Calculated properties

When the (100) surface plane of CaRuB [P4/nmm] (9.9 Å film) is calculated with mBEEF, the work function is 3.57 eV.